formula, symmetry, case, functional, remark, result
orthorhombic Bi₄O₄SeTe, "Cmmm, orthorhombic", +1% [010] uniaxial strain, PBEsol, -, atomic volume 19.2 Å3/atom
rhombohedral Pb₆Te₇Zn, "R3̄m, rhombohedral", -, MACE-MPA-0 (machine-learned potential), without LO-TO splitting, highest Γ-point phonon frequency 139 cm^-1